First-principles data

Task: estimate the DFT (PBEsol) result for Ag₅In₄ (P1̄, no. 2).
Answer: volume per atom 19.4 Å³/atom

Task: estimate the r2SCAN meta-GGA result for Al₃GaB₈ (Fmmm, no. 69).
Answer: volume per atom 8.7 Å³/atom

Task: estimate the PET-OMat-S (machine-learned potential) result for Sr₂Au₂Bi (Cmmm, no. 65).
Answer: volume per atom 29.3 Å³/atom

Task: estimate the r2SCAN meta-GGA result for VPd (P4/nmm, no. 129).
Answer: volume per atom 14.1 Å³/atom

Task: estimate the r2SCAN meta-GGA result for ScZr₄Cu (P4/mmm, no. 123).
Answer: volume per atom 21.5 Å³/atom

Task: estimate the r2SCAN meta-GGA result for NiMoAlB₂ (C2/m, no. 12).
Answer: volume per atom 10.5 Å³/atom

Task: estimate the MACE-MPA-0 (machine-learned potential) result for Sc₄ZrCu₅ (P4/mmm, no. 123).
Answer: volume per atom 17.4 Å³/atom

Task: estimate the DFT (PBEsol) result for Sr₂Hg₃Al (P6̄m2, no. 187).
Answer: volume per atom 26.9 Å³/atom